Calculated properties

| compound | space group | system | functional | remark | result | expt. |
|---|---|---|---|---|---|---|
| wurtzite BeSe | P63mc | - | DD-RSH-CAM | - | threshold energy for strong absorption (10 per micrometer) 5.954 eV; reflectance R at λ = 589 nm 16.43 %; 589 nm refractive index 2.363; k at 589 nm 0.000; 193 nm refractive index 4.048; k at 193 nm 0.655 | - |
| Nb6Mo5Co(0 0 1) surface | Immm, orthorhombic | thickness t = 20.2 Å | HSE06 | - | computed electronic band gap 0.00 eV | - |
| YOs2Si2 | I4/mmm | (100) surface, 6.2 Å film | r²SCAN+SOC | doubtful: it includes the strain energy of another functional's geometry | surface formation energy 2.57 J/m² | - |
| FePd3Cu | Cmcm | (100) surface, 7.8 Å film | LDA | - | E_vac − E_F 5.04 eV | - |
| Ta5W3 | P4/mmm, tetragonal | point defect Pb_{Ta} (site 3 of 3), site fraction 1/20 | PBEsol | - | average DOS within approximately ±0.4 eV of the Fermi level 0.841 states/eV per atom | - |
| Ba2Nb5O9 | P4/mmm, tetragonal | point defect F_{O} (site 4 of 4), site fraction 1/18 | BEEF-vdW | doubtful: it includes the strain energy of another functional's geometry | ΔE_sub 1.08 eV | - |
| ordered Cd0.6Hg0.4Se | R3m, rhombohedral | point defect Cu_{Cd} (site 3 of 3), 8.33% Cu doping | OFR2 | doubtful: the moment doesn't fit the electron count, so bands are partly filled on this k-mesh | net spin magnetization integrated over the cell 0.521 Bohr magnetons; highest spin moment of any atom 0.135 Bohr magnetons | - |
| Rh2InP(1 0 0) surface | Pmmn, orthorhombic | thickness t = 5.3 Å | LDA | - | average DOS within approximately ±0.2 eV of the Fermi level 0.613 states/eV per atom | - |
| Sn3Ge2SiN8 | R3m | C substituting for N (site 1 of 4), 1 in 32 | PBEsol | - | ΔE_sub 3.37 eV | - |
| Fe2Co3Ge | P-3m1, trigonal | point defect Ni_{Fe} (site 2 of 3), site fraction 1/12 | mBEEF | doubtful: it includes the strain energy of another functional's geometry | ΔE_sub 0.64 eV | - |
| MnFe4Co2Ni | I4/mmm | - | PBEsol+DMFT | - | maximum PM-phase persistent d-shell moment 2.759 Bohr magnetons; maximum short-time (τ = 0) d-shell moment 3.177 Bohr magnetons | - |
| TiSnPt2Se8 | Cm | sheet, 2 layers | r2SCAN | - | CBM depth below vacuum 4.89 eV | - |
| Ga2V2O7(0 1 0) surface | C2/m, monoclinic | thickness t = 12.8 Å | r2SCAN | - | surface formation energy 1.02 J/m² | - |
| UCu2Si2(1 0 0) surface | I4/mmm, tetragonal | thickness t = 5.8 Å | LDA | doubtful: it includes the strain energy of another functional's geometry | surface formation energy 2.20 J/m² | - |
| corundum-type indium oxide | - | point defect Fe_{In}, site fraction 1/16 | HSE06 | - | computed width of the largest electronic gap close to E_F 2.647 eV; computed electronic gap between occupied and empty levels 2.647 eV; net spin magnetization integrated over the cell 5 Bohr magnetons; highest spin moment of any atom 4.169 Bohr magnetons | undoped In2O3 (corundum type, R-3c): band gap 3.0 eV (approximate) |
| BaRh2GaAs(1 0 0) surface | I4mm, tetragonal | thickness t = 8.4 Å | r²SCAN+SOC | - | average DOS within approximately ±0.2 eV of the Fermi level 0.522 states/eV per atom | - |
| RbKCd2As2 | P-3m1 | - | PBEsol | - | cell volume per atom 30.4 Å3/atom | - |
| FePd6Au5(0 1 0) surface | Cmmm, orthorhombic | thickness t = 17.9 Å | PBEsol | - | average nearest-neighbor distance 2.718 Å; z_max − z_min of the slab's atomic positions 15.98 Å; shortest nearest-neighbor distance 2.623 Å | - |
| FePt5Ni6 | Immm, orthorhombic | - | r2SCAN | - | computed electronic band gap 0.00 eV | - |
| ordered Ta0.75Nb0.25Pt3 | Fmm2, orthorhombic | - | PBEsol | - | enthalpy of formation -0.73 eV/atom | - |
| Ag3AuSe2 | R32 | (10-10) surface, 6.3 Å film | LDA | - | ionization potential (IP) 5.86 eV | - |
| Sc2FeAl4Ge2 | I4/mmm, tetragonal | - | rev-vdW-DF2 | - | cell volume per atom 17.0 Å3/atom | - |
| Nb4CrN5 | I4/m | (001) surface, 8.6 Å film | optPBE-vdW | - | average DOS within approximately ±0.2 eV of the Fermi level 0.421 states/eV per atom; spin polarisation in the vicinity of the Fermi level 12.93 %; highest spin moment of any atom 3.159 Bohr magnetons | - |
| Hf2Ni2AlSb | Fdd2, orthorhombic | - | r2SCAN | - | a 8.459 Å; length of lattice vector b 8.469 Å; unit cell dimension c 11.96 Å | - |
| VCr5Mo | P21/m, monoclinic | - | MACE-MPA-0 (machine-learned potential) | - | cell volume per atom 12.7 Å3/atom | - |
| Ni3ZnAl2 | P4/mmm | (110) surface, 4.1 Å film | HISS | - | computed electronic band gap 0.00 eV | - |
| CaNiIn2 | - | (001) slab, approx. thickness 8 Å, Al instead of the outermost In | HSE06 | - | computed electronic band gap 0.00 eV | - |
| ordered Ga0.875Al0.125P0.875As0.125 | Cm, monoclinic | point defect Vac_{P}⁰ (site 5 of 7), supercell size: 32 atoms | HSE06 | doubtful | net spin magnetization integrated over the cell 0.000 Bohr magnetons; highest spin moment of any atom 0.000 Bohr magnetons | - |
| Ru2Rh3Pt4(1 0 0) surface | C2/m, monoclinic | thickness t = 16.4 Å | r2SCAN | - | E_vac − E_F 5.03 eV | - |
| Rb2AcOsO6 | Fm-3m, cubic | - | SevenNet-l3i5 (machine-learned potential) | - | incompressibility 93 GPa | - |
| AgIn5S4Se4 | P-42m, tetragonal | - | r²SCAN+D3(BJ)-ATM | - | computed width of the largest electronic gap close to E_F 0.666 eV; computed electronic gap between occupied and empty levels 0.666 eV | - |
| Cu2NiSnO4 | P2/m, monoclinic | point defect Vac_{Ni}⁰, supercell size: 32 atoms | PBEsol+DMFT | - | maximum PM-phase persistent d-shell moment 1.871 Bohr magnetons; maximum short-time (τ = 0) d-shell moment 1.907 Bohr magnetons | - |